First-principles data

[DD-PBE0 on HSE06 geometries] monoclinic HfO2 (P21/c), C–Sc defect pair (C_O–Sc_Hf), charge +1, spin 1, on the O site with 3 Hf at a mean 2.08 Å, about C1 symmetry, nucleus: Sc with 6 O at 2.06 to 2.19 Å and 1 C at 2.31 Å, part of the defect, 2.31 Å from the atom with the most spin (remark: not checked against measurements; the ground state is unsure): nuclear quadrupole coupling constant of ⁴⁵Sc = 16.2 MHz
[r2SCAN+rVV10] polar orthorhombic (Pca21) Hf0.5Zr0.5O2 with Y on 12.5% of the cation sites and compensating vacancies on 3.12% of the O sites, (001) film at +2% biaxial strain, one quasi-random Hf14Zr14Y4O62 cell, uniform polarization reversal with the polar and spacer layers swapping roles (remark: this method missed its lab check; real films switch at far lower fields): intrinsic coercive field for forward switching, from the steepest slope of the energy path = 4.4 MV/cm, E_c,int from the path's maximum slope, backward direction = 2.4 MV/cm
[r2SCAN+rVV10] amorphous Al2SiO5, reaction Al-O + HCl → Al-Cl + H-O of one molecule with one Al-O bond, mean over 2 typical bonds (remark: barely checked against measurements; a learned potential made the glass; probably about 0.2 eV too low, to judge by coupled cluster on molecules; the search is unsure in glasses with a metal; many such bonds gave no path; the molecule may have easier ways to react; at some sites the attacked bond doesn't fully break; at some sites a higher saddle may lie on the way): ΔE‡ (relative to the separated gas molecule and glass) = 3.03 eV
[HSE06-D3(BJ)//r2SCAN+rVV10] bulk solid phase of Al2O3 (R-3c), etch reaction 1/2 Al2O3(s) + 3 HCl(g) + en(g) → AlCl3(en)(g) + 1.5 H2O(g) (en = ethylenediamine) (remark: only r2SCAN+rVV10 has a lab check's verdict): overall energy of reaction per atom etched = -0.49 eV